harmonic transition-state theory on optB88-vdW//rev-vdW-DF2 run on dissociation step *CNH₂ → *NH₂ + *C on the (111) facet of Mo (remark: the same calculation in rev-vdW-DF2 missed its lab check on barriers) finished: decadic logarithm of the forward rate coefficient in s⁻¹ at 200 °C = 5.1, decadic logarithm of the forward rate coefficient in s⁻¹ at 300 °C = 6.6, decadic logarithm of the forward rate coefficient in s⁻¹ at 400 °C = 7.7
harmonic transition-state theory on optB88-vdW//rev-vdW-DF2 run on loss of one H from BHOC(CH₃)(CHC(CH₃)(O))* to form BOC(CH₃)(CHC(CH₃)(O))* and H* on iridium (111) (remark: the same calculation in rev-vdW-DF2 missed its lab check on barriers; no saddle, as the path falls straight to the products) finished: decadic logarithm of the forward rate coefficient in s⁻¹ at 200 °C = 9.7, decadic logarithm of the forward rate coefficient in s⁻¹ at 300 °C = 10.1, decadic logarithm of the forward rate coefficient in s⁻¹ at 400 °C = 10.4, log10 of the reverse rate constant in s⁻¹ at 300 °C, per site at unit coverages = 5.0
harmonic transition-state theory on r2SCAN+rVV10//rev-vdW-DF2 run on splitting of cyclo[C(CH₃)(SiI)CHCHCHCH] into cyclo[C(CH₃)(Si)CHCHCHCH] and atomic iodine on silicon-terminated PtSi(011) (all species adsorbed, axes b < a < c) (remark: the same calculation in rev-vdW-DF2 missed its lab check on barriers; the saddle has no imaginary mode on a rigid slab) finished: decadic logarithm of the forward rate coefficient in s⁻¹ at 200 °C = 11.5, decadic logarithm of the forward rate coefficient in s⁻¹ at 300 °C = 11.7, decadic logarithm of the forward rate coefficient in s⁻¹ at 400 °C = 11.8, log10 of the reverse rate constant in s⁻¹ at 300 °C, per site at unit coverages = 8.0
harmonic transition-state theory on RPBE//rev-vdW-DF2 run on reaction HMe-amd* → Me-amd* + H* on Ni-terminated δ-Ni2Si(100) (axes b < a < c), HMe-amd: N,N'-dimethylacetamidine, Me-amd: N,N'-dimethylacetamidinate finished: decadic logarithm of the forward rate coefficient in s⁻¹ at 200 °C = 6.4, decadic logarithm of the forward rate coefficient in s⁻¹ at 300 °C = 7.6, decadic logarithm of the forward rate coefficient in s⁻¹ at 400 °C = 8.5, log10 of the reverse rate constant in s⁻¹ at 300 °C, per site at unit coverages = 6.8, log10 of the fraction of gas-phase collisions with the surface that lead to reaction at 300 °C = -5.5
harmonic transition-state theory on RPBE//rev-vdW-DF2 run on the reaction Al(CH3)3Cl* → Al(CH3)3* + Cl* on Ru(0001) (remark: a bond is so stretched that an adsorbate may be little more than its pieces; the barrier may be far too high, as the path may not begin at the reactant's lowest pose; further bonds break past the saddle) finished: decadic logarithm of the forward rate coefficient in s⁻¹ at 200 °C = 2.1, decadic logarithm of the forward rate coefficient in s⁻¹ at 300 °C = 4.3, decadic logarithm of the forward rate coefficient in s⁻¹ at 400 °C = 5.9
harmonic transition-state theory on RPBE//rev-vdW-DF2 run on loss of one Cl atom from adsorbed TiCl₄ to the N/Ti-terminated TiN(100) surface, leaving TiCl₃* and Cl* finished: decadic logarithm of the forward rate coefficient in s⁻¹ at 200 °C = 1.3, decadic logarithm of the forward rate coefficient in s⁻¹ at 300 °C = 3.4, decadic logarithm of the forward rate coefficient in s⁻¹ at 400 °C = 4.9, log10 of the reverse rate constant in s⁻¹ at 300 °C, per site at unit coverages = 7.9, log10 of the fraction of gas-phase collisions with the surface that lead to reaction at 300 °C = 0.0
harmonic transition-state theory on rev-vdW-DF2 run on bond scission of adsorbed CH₃CHO that gives CH₂CHO* and H* on copper (111) (remark: this method missed its lab check on barriers) finished: decadic logarithm of the forward rate coefficient in s⁻¹ at 200 °C = 2.9, decadic logarithm of the forward rate coefficient in s⁻¹ at 300 °C = 4.4, decadic logarithm of the forward rate coefficient in s⁻¹ at 400 °C = 5.4, log10 of the reverse rate constant in s⁻¹ at 300 °C, per site at unit coverages = 6.7, log10 of the fraction of gas-phase collisions with the surface that lead to reaction at 300 °C = -8.6
harmonic transition-state theory on rev-vdW-DF2 run on surface reaction MoO(NH₂)(ads) → MoO(NH)(ads) + H(ads) on the Mo/N-terminated (001) plane of β-Mo₂N (remark: this method missed its lab check on barriers; the program warned about an electronic state) finished: decadic logarithm of the forward rate coefficient in s⁻¹ at 200 °C = 2.6, decadic logarithm of the forward rate coefficient in s⁻¹ at 300 °C = 4.5, decadic logarithm of the forward rate coefficient in s⁻¹ at 400 °C = 5.8, log10 of the reverse rate constant in s⁻¹ at 300 °C, per site at unit coverages = 2.5
harmonic transition-state theory on r2SCAN+rVV10//rev-vdW-DF2 run on W–I bond scission of WI* to W* + I* over the Si termination of tetragonal WSi₂(112) (remark: the same calculation in rev-vdW-DF2 missed its lab check on barriers) finished: decadic logarithm of the forward rate coefficient in s⁻¹ at 200 °C = -6.0, decadic logarithm of the forward rate coefficient in s⁻¹ at 300 °C = -2.8, decadic logarithm of the forward rate coefficient in s⁻¹ at 400 °C = -0.5, log10 of the reverse rate constant in s⁻¹ at 300 °C, per site at unit coverages = 6.5
harmonic transition-state theory on rev-vdW-DF2 run on loss of one Cl atom from adsorbed AlClI to the Al/Rh-terminated RhAl(110) surface, leaving AlI* and Cl* (remark: this method missed its lab check on barriers; a pose with a barely broken bond is lower; a lower path, on which other bonds change too, may exist) finished: decadic logarithm of the forward rate coefficient in s⁻¹ at 200 °C = 6.5, decadic logarithm of the forward rate coefficient in s⁻¹ at 300 °C = 7.5, decadic logarithm of the forward rate coefficient in s⁻¹ at 400 °C = 8.2
harmonic transition-state theory on optB88-vdW//rev-vdW-DF2 run on CH₃F* → CH₃* + F* on Ru/Si-terminated RuSi(110) with the CsCl structure (remark: the same calculation in rev-vdW-DF2 missed its lab check on barriers) finished: decadic logarithm of the forward rate coefficient in s⁻¹ at 200 °C = 3.7, decadic logarithm of the forward rate coefficient in s⁻¹ at 300 °C = 5.3, decadic logarithm of the forward rate coefficient in s⁻¹ at 400 °C = 6.4, log10 of the reverse rate constant in s⁻¹ at 300 °C, per site at unit coverages = -4.8, log10 of the fraction of gas-phase collisions with the surface that lead to reaction at 300 °C = -7.0
harmonic transition-state theory on r2SCAN+rVV10//rev-vdW-DF2 run on dissociation of adsorbed AlH(CH₃)₂Br into adsorbed AlH(CH₃)Br and CH₃ on the Al-terminated Al₃Ta(110) surface (remark: the same calculation in rev-vdW-DF2 missed its lab check on barriers; the barrier may be too low, as DFT didn't follow the whole path) finished: decadic logarithm of the forward rate coefficient in s⁻¹ at 200 °C = 6.9, decadic logarithm of the forward rate coefficient in s⁻¹ at 300 °C = 7.6, decadic logarithm of the forward rate coefficient in s⁻¹ at 400 °C = 8.2, log10 of the reverse rate constant in s⁻¹ at 300 °C, per site at unit coverages = 3.7
harmonic transition-state theory on optB88-vdW//rev-vdW-DF2 run on surface step RuCl₂(CO)₃* + AlCl₂* → RuCl(CO)₃* + AlCl₃* on the aluminum-terminated (100) face of RuAl (remark: the same calculation in rev-vdW-DF2 missed its lab check on barriers; no saddle, as the path falls straight to the products) finished: log10 of the forward reaction rate per site in s⁻¹ at unit coverages and 200 °C = 11.7, log10 of the forward reaction rate per site in s⁻¹ at unit coverages and 300 °C = 11.8, log10 of the forward reaction rate per site in s⁻¹ at unit coverages and 400 °C = 11.9, log10 of the reverse rate constant in s⁻¹ at 300 °C, per site at unit coverages = 3.2
harmonic transition-state theory on RPBE//rev-vdW-DF2 run on dissociation of Al(N(CH₃)₂)2F* into Al(N(CH₃)₂)2* and F* on Al-terminated γ-TiAl(110) finished: decadic logarithm of the forward rate coefficient in s⁻¹ at 200 °C = 7.2, decadic logarithm of the forward rate coefficient in s⁻¹ at 300 °C = 8.2, decadic logarithm of the forward rate coefficient in s⁻¹ at 400 °C = 9.0, log10 of the reverse rate constant in s⁻¹ at 300 °C, per site at unit coverages = 11.2, log10 of the fraction of gas-phase collisions with the surface that lead to reaction at 300 °C = 0.0
harmonic transition-state theory on rev-vdW-DF2 run on loss of one H atom from adsorbed CH₃C(CH₂)CH₂ to the Al/Sc-terminated Al₃Sc(111) surface, leaving CH₃C(CH)CH₂* and H* (remark: this method missed its lab check on barriers) finished: decadic logarithm of the forward rate coefficient in s⁻¹ at 200 °C = 4.9, decadic logarithm of the forward rate coefficient in s⁻¹ at 300 °C = 6.2, decadic logarithm of the forward rate coefficient in s⁻¹ at 400 °C = 7.2, log10 of the reverse rate constant in s⁻¹ at 300 °C, per site at unit coverages = 3.1
harmonic transition-state theory on optB88-vdW//rev-vdW-DF2 run on elementary step cyclo[C(CH₂CH₃)CH₂CH₂CH₂CH₂]* → cyclo[C(CH₂CH₃)CH₂CH₂CH₂CH]* + H* on the Rh(211) surface (remark: the same calculation in rev-vdW-DF2 missed its lab check on barriers) finished: decadic logarithm of the forward rate coefficient in s⁻¹ at 200 °C = 12.8, decadic logarithm of the forward rate coefficient in s⁻¹ at 300 °C = 12.9, decadic logarithm of the forward rate coefficient in s⁻¹ at 400 °C = 12.9, log10 of the reverse rate constant in s⁻¹ at 300 °C, per site at unit coverages = 6.3
harmonic transition-state theory on rev-vdW-DF2 run on Br atom transfer from adsorbed MoBr₄ to the Si-terminated (112) surface of tetragonal MoSi₂, leaving MoBr₃* (remark: this method missed its lab check on barriers; it probably has a faster way to split) finished: decadic logarithm of the forward rate coefficient in s⁻¹ at 200 °C = 12.0, decadic logarithm of the forward rate coefficient in s⁻¹ at 300 °C = 12.1, decadic logarithm of the forward rate coefficient in s⁻¹ at 400 °C = 12.2, log10 of the reverse rate constant in s⁻¹ at 300 °C, per site at unit coverages = -5.7, log10 of the fraction of gas-phase collisions with the surface that lead to reaction at 300 °C = 0.0
harmonic transition-state theory on rev-vdW-DF2 run on CH₃* → CH₂* + H* on the Si-terminated NbSi₂(101̄2) surface (remark: this method missed its lab check on barriers; the barrier may be too low, as DFT didn't follow the whole path) finished: decadic logarithm of the forward rate coefficient in s⁻¹ at 200 °C = 4.4, decadic logarithm of the forward rate coefficient in s⁻¹ at 300 °C = 5.9, decadic logarithm of the forward rate coefficient in s⁻¹ at 400 °C = 6.9, log10 of the reverse rate constant in s⁻¹ at 300 °C, per site at unit coverages = 6.1
harmonic transition-state theory on r2SCAN+rVV10//rev-vdW-DF2 run on cyclo[CH(SiCl)CHCHCHCH]* → C5H5* + SiCl* on the Si-terminated IrSi(011) surface (b < a < c) (remark: the same calculation in rev-vdW-DF2 missed its lab check on barriers) finished: decadic logarithm of the forward rate coefficient in s⁻¹ at 200 °C = 4.1, decadic logarithm of the forward rate coefficient in s⁻¹ at 300 °C = 5.7, decadic logarithm of the forward rate coefficient in s⁻¹ at 400 °C = 6.9, log10 of the reverse rate constant in s⁻¹ at 300 °C, per site at unit coverages = 8.7
harmonic transition-state theory on optB88-vdW//rev-vdW-DF2 run on reaction N2H4* → 2 NH2* on N-terminated ε-TaN(10-11) (remark: the same calculation in rev-vdW-DF2 missed its lab check on barriers) finished: decadic logarithm of the forward rate coefficient in s⁻¹ at 200 °C = 11.5, decadic logarithm of the forward rate coefficient in s⁻¹ at 300 °C = 11.8, decadic logarithm of the forward rate coefficient in s⁻¹ at 400 °C = 12.1, log10 of the reverse rate constant in s⁻¹ at 300 °C, per site at unit coverages = -22.9, log10 of the fraction of gas-phase collisions with the surface that lead to reaction at 300 °C = 0.0
harmonic transition-state theory on rev-vdW-DF2 run on dissociation of adsorbed SiH₃OH into adsorbed SiH₃ and OH on the Si-terminated Mo₅Si₃(110) surface (remark: this method missed its lab check on barriers) finished: decadic logarithm of the forward rate coefficient in s⁻¹ at 200 °C = 0.1, decadic logarithm of the forward rate coefficient in s⁻¹ at 300 °C = 2.3, decadic logarithm of the forward rate coefficient in s⁻¹ at 400 °C = 3.8, log10 of the reverse rate constant in s⁻¹ at 300 °C, per site at unit coverages = 0.2, log10 of the fraction of gas-phase collisions with the surface that lead to reaction at 300 °C = -3.0
harmonic transition-state theory on RPBE//rev-vdW-DF2 run on SiN(CH₃)₂* + H* → HN(CH₃)₂* + Si* on an Ni/Si-terminated NiSi(111) slab (remark: the saddle is only one stage's, and another may be higher; a much lower path may exist; DFT didn't follow the whole path) finished: log10 of the forward reaction rate per site in s⁻¹ at unit coverages and 200 °C = -4.3, log10 of the forward reaction rate per site in s⁻¹ at unit coverages and 300 °C = -1.1, log10 of the forward reaction rate per site in s⁻¹ at unit coverages and 400 °C = 1.2, log10 of the reverse rate constant in s⁻¹ at 300 °C, per site at unit coverages = -1.8
harmonic transition-state theory on RPBE//rev-vdW-DF2 run on the reaction cyclo[C(CH2)CHCHCHCH]* → cyclo[C(CH2)CCHCHCH]* + H* on Pt(111) finished: decadic logarithm of the forward rate coefficient in s⁻¹ at 200 °C = -2.6, decadic logarithm of the forward rate coefficient in s⁻¹ at 300 °C = 0.1, decadic logarithm of the forward rate coefficient in s⁻¹ at 400 °C = 2.0, log10 of the reverse rate constant in s⁻¹ at 300 °C, per site at unit coverages = 7.2, log10 of the fraction of gas-phase collisions with the surface that lead to reaction at 300 °C = -5.7
harmonic transition-state theory on rev-vdW-DF2 run on the reaction AlH(Cp)* → AlH* + (Cp)* on Al-terminated Al3Ti(110) (remark: this method missed its lab check on barriers; the saddle has no imaginary mode on a rigid slab) finished: decadic logarithm of the forward rate coefficient in s⁻¹ at 200 °C = 6.3, decadic logarithm of the forward rate coefficient in s⁻¹ at 300 °C = 7.5, decadic logarithm of the forward rate coefficient in s⁻¹ at 400 °C = 8.3, log10 of the reverse rate constant in s⁻¹ at 300 °C, per site at unit coverages = 10.1